{"compound": "NbMoCo4", "space_group": "F-43m", "method": "DFT-PBEsol", "E_form [eV per atom]": -0.09}
{"compound": "Pd3Ni5Si8", "space_group": "Cm", "method": "r²SCAN+rVV10", "remark": "doubtful: it includes the strain energy of another functional's geometry", "E_form [eV per atom]": -0.46}